Task: estimate the DFT-r2SCAN result for C₃Ni₁₇Sc₂ (R3̄m, rhombohedral).
Answer: number of electrons in occupied 3d states per Sc atom 1.8, centroid of the occupied Sc 3d PDOS (EF = 0) -2.93 eV, number of electrons in occupied 3d states per Ni atom 8.8, centroid of the occupied Ni 3d PDOS (EF = 0) -2.15 eV, number of electrons in occupied 2p states per C atom 3.4 and centroid of the occupied C 2p PDOS (EF = 0) -5.60 eV

Q: What does DFT-r2SCAN give for Ca₂GeIr₃ (R3̄m, rhombohedral)?
A: The number of electrons in occupied 5d states per Ir atom is 8.3, the centroid of the occupied Ir 5d PDOS (EF = 0) is -2.46 eV, the number of electrons in occupied 4s states per Ge atom is 1.5, the centroid of the occupied Ge 4s PDOS (EF = 0) is -9.53 eV, the number of electrons in occupied 4p states per Ge atom is 3.1 and the centroid of the occupied Ge 4p PDOS (EF = 0) is -4.06 eV.